{"formula": "solute Si atom at the [1-10] symmetric tilt CSL boundary Σ27(115) in fcc Cu", "case": "one solute atom per 1.00 nm²", "xc": "RPBE", "remark": "the same calculation in r2SCAN missed its lab check", "lowest segregation energy, referenced to a substitutional site in bulk Cu (negative values favour segregation) [eV]": -0.11}